Computed values

Task: estimate the GGA-PBEsol result for a sheet of Cd2AsPO6 (remark: doubtful: the cell and its end members may not have kept one structure).
Answer: alloy formation energy referenced to the corresponding CdPO3 and CdAsO3 sheets 0.425 meV atom⁻¹